Simulation summary

HSE06-D3(BJ)//r2SCAN+rVV10 run on hydroxylated anatase TiO2(001) with 4.7 terminal OH/nm², reaction O-H* + Si2Cl6 → O-Si(SiCl3)Cl2* + HCl (first ligand exchange; SiCl3 = trichlorosilyl), 1.28 nm² cell (remark: r2SCAN+rVV10 missed its lab check on barriers; other bonds change too; the saddle may be that of another motion) finished: activation barrier relative to an intermediate = 0.55 eV, transition-state energy relative to the separated reactants = -0.28 eV, reverse activation energy from an intermediate = 0.56 eV
r²SCAN run on cubic BP (boron phosphide) (F-43m), (100) slab, 18.1 Å slab, relaxed in the 1×1 cell, cut between atomic planes 1.13 Å apart, with P outermost on one side and B on the other, on the side cut with P outermost, for the P atom 2.26 Å below the outermost atom (remark: may depend on the slab's thickness) finished: out-of-plane displacement Δz from the bulk site (positive outward) = -0.01 angstrom, lateral atomic relaxation from the bulk-truncated position = 0.00 angstrom, Bader charge = -0.60 e, d_min(P-B) = 1.962 angstrom
harmonic transition-state theory on RPBE//rev-vdW-DF2 run on the reaction AlH2F* → AlH2* + F* on Al-terminated NiAl(100) finished: log10 of the forward rate coefficient in s⁻¹ at 200 °C = 6.6, log10 of the forward rate coefficient in s⁻¹ at 300 °C = 7.6, log10 of the forward rate coefficient in s⁻¹ at 400 °C = 8.3, log10 of the reverse rate constant in s⁻¹ at 300 °C, per site at unit coverages = 5.7, reactive sticking coefficient at 300 °C (log10) = 0.0
ωB97M-V//ωB97X-D3(BJ) run on gaseous Mo(CO)5(NMe3), name: pentacarbonyl(trimethylamine)molybdenum finished: weight of Mo-centered 4d orbitals in the vertical-ionization hole orbital = 66 %, weight of O-centered 2p orbitals in the vertical-ionization hole orbital = 18 %, weight of C-centered 2p orbitals in the vertical-ionization hole orbital = 13 %, √⟨r²⟩ of the orbital emptied upon vertical ionization = 1.8 angstrom
RPBE on r2SCAN geometries run on NbN (P-6m2), Be migration by the vacancy mechanism, on N's site, paired with a vacancy of N (remark: not checked against measurements; activation energies built on it missed their lab check) finished: Em in the (001) plane = 2.91 eV, upper bound on the migration barrier for three-dimensional diffusion = 5.18 eV, energy of the highest solute–vacancy exchange transition state above the lowest-energy solute–vacancy pair = 0.60 eV
HSE06 run on monoclinic zirconium dioxide (P2_1/c), complex formed by Nb on the Zr site and a vacancy on the O sublattice, charge 0, spin 1/2, on the O site with 4 Zr at a mean 2.21 Å, about C1 symmetry, nucleus: O with 1 Nb at 2.17 Å and 3 Zr at 2.19 to 2.22 Å, 2.17 Å from the atom with the most spin finished: smallest-magnitude principal value of the ¹⁷O hyperfine tensor = -3.45 MHz, ¹⁷O A-tensor eigenvalue of intermediate magnitude = 3.74 MHz, ¹⁷O HFC principal value Aii (greatest in magnitude) = 6.26 MHz, core correction A1c to the ¹⁷O Fermi-contact hyperfine coupling = 0.47 MHz
r²SCAN run on wurtzite AlN (P63mc), Ga on Al's site next to Hf on Al's site, in its lowest form at each charge (remark: not checked against measurements) finished: relaxation volume at charge +1, Fermi level at the top of the valence band = 9.9 Å^3, relaxation volume for q = +1, EF at the CBM = 16.6 Å^3, linear strain dependence of the formation energy under in-plane biaxial tension on (001), defect charge +1, Fermi level pinned at the valence band edge = -138 meV/%, linear coefficient of E_f(ε) for uniaxial stress in the [100] direction, ε > 0 in tension, charge state +1, εF at the VBM = -49 meV/%
rev-vdW-DF2 run on reaction CH3CHCH2* → CH2CHCH2* + H* on Ni-terminated δ-Ni2Si(100) (axes b < a < c) precovered with 13.4 Si per nm², 1.05 nm² cell (remark: this method missed its lab check on clean surfaces' barriers; the barrier may be too high, as the path starts above the reactants' lowest state; the surface itself rearranges) finished: transition-state energy referenced to the vapor-phase reactant = -0.36 eV, TS energy shift, covered minus clean surface, gas-referenced = 0.34 eV
r2SCAN+rVV10 run on single Ta atom on freestanding monolayer 1H-MoSe2 with one Mo and three adjacent Se atoms removed from the upper face, at its deepest site finished: out-of-plane position relative to the sheet centre plane = -0.11 angstrom, Bader effective charge of Ta, positive for electron loss = 1.43 e, atomic moment of tantalum by Hirshfeld analysis = 0.11 μB, total magnetic moment = 1 μB, d_min(Ta–Se) = 2.47 angstrom, d_min(Ta–Mo) = 3.12 angstrom
PBEsol ΔSCF on r2SCAN geometries run on TiN(001)/a-Al2O3/TiN(001) MIM structure with 5.2 added oxygen atoms per nm², added Ti atom (bonded to 5 O at 1.85 to 2.01 Å and 1 N at 2.27 Å; 2.2 Å into the amorphous Al2O3 from the electrode's outer plane) at Ti on Al's site (2.2 Å into the amorphous Al2O3 from the electrode's outer plane) in a stack (remark: atoms' shifts narrowly missed their lab check; one small model of the interface; the stack has a lower, rebuilt form; a final state screened by an electron from the metal, up to 1 eV under the poorly screened one) finished: Ti 2p3/2 CEBE (zero at EF, scale calibrated to one measured line) = 457.04 eV, EB(Ti 2p) − mean EB(Ti 2p, defect-free electrode interior) = 1.55 eV, initial-state part of ΔEB(Ti 2p) w.r.t. the mean EB of interior electrode sites with the defect absent = 1.38 eV, screening contribution to the Ti 2p binding-energy shift, referenced to the average inside the electrode of the defect-free stack = 0.17 eV
r2SCAN ΔSCF on r2SCAN+rVV10 geometries run on monoclinic HfO2(-111) hydroxylated to 2.3 bridged and 2.3 terminal OH groups/nm², N atom (in C6H17HfN3; bonded to 2 C and Hf, and to Hf of the surface; N-C 1.38 to 1.47 Å, N-Hf 2.25 Å, N-surface Hf 2.39 Å) of the adsorbed product of the step O-Hf(NMe2)3* + O → O-Hf(NMe2)2(NMeCH2)* + OH (earlier: Hf(NMe2)4 binds at O-H and loses NMe2 as HNMe2), coverage 0.76 per nm² (remark: its lab check passed, but had no case like this; the product may have lower forms) finished: N 1s core ionization energy (relative to the vacuum level of the surface with no adsorbate, calibrated using one experimental peak) = 403.59 eV
HSE06 ΔSCF on r2SCAN+rVV10 geometries run on Si0.5Ge0.5(100)-(2×1), with one Cl on each dimer atom, surface Cl atom (bonded to Ga of the adsorbate; 0.6 Å below the adsorbate-free surface's top heavy atom) beside reacted GaEt3 (split into C4H10ClGa (with Cl from the slab, on Cl) and C2H5 (on Ge)), coverage 0.82 per nm² (remark: its lab check passed, but had no case like this; one random arrangement of the alloy; other products may be lower) finished: Cl 2p3/2 core ionization energy (relative to the vacuum level of the surface with no adsorbate, calibrated using one experimental peak) = 203.76 eV
HSE06 run on silicon-I, complex formed by substitutional Ge and substitutional Te, net spin 0 μB at charge +2 and 1 μB at charge +1 finished: (+2/+1) defect level above the top of the valence band = 0.75 eV, (+2/+1) defect level below the bottom of the conduction band = 0.38 eV
HISS run on substitutional C on the Si site near the interface of SiO2 on the polar faces of 4H-SiC, model 3, 1.7 Å into the amorphous SiO2 from interface 1, the Si face, (0001), of 4H-SiC against SiO2, at a site bonded to 4 O (remark: one site in one model; shallow levels aren't counted) finished: most stable charge state from the VBM to the CBM of 4H-SiC = 0.00 e
r2SCAN+rVV10 run on shorted capacitor of wurtzite Al0.67Sc0.33N (0001) on Mo(110) and under W(110), 8 cation planes thick, ordered alloy with zigzag chains of the rarer cation, bcc Mo and bcc W strained to fit the film, abrupt single-domain model, polarized toward the top interface, planes counted from the interface that the polarization points away from (remark: not checked against measurements) finished: DOS(EF) of cation plane 7 = 0.0093 per eV per cation, DOS(EF) of cation plane 8 = 0.041 per eV per cation
ωB97M-V/C-PCM//B3LYP-D4 run on the aqueous cleavage of the Si-Ge bond of Si(GeH3)(SiH3)(OH)-GeH3 (a cluster model of SiGe) by OH⁻, 3 further explicit waters, etchant at 1 mol/L, associative path (remark: this method missed its lab check; no saddle was found, so a constrained structure stands in for it) finished: ΔG‡(TS2) with respect to the separated reactants for Si–Ge bond scission at 25 °C = -0.8 kJ mol⁻¹